r²SCAN-D4/SMD//B3LYP-D4 with 12 explicit outer waters gives the aqueous deprotonation reaction [Y(C6H6O7)(H2O)5]⁺ → [Y(C6H5O7)(H2O)5] + H⁺ (ligand, in any protonation state: citrate) (remark: the same calculation in ωB97M-V/SMD missed its lab check; the method's mean absolute error on like measurements is 2.6 log units) a dissociation constant (pKa, 25 °C) of 3.8.
rev-vdW-DF2 gives CH3CHCHC on Si-terminated h-MoSi2(10-11) a net QTAIM charge on the adsorbate of -1.97 e, a ΔWF on adsorption, 1.07 nm² per adsorbate of -0.61 eV and a top harmonic vibrational frequency of the adsorbed species of 3018 1/cm.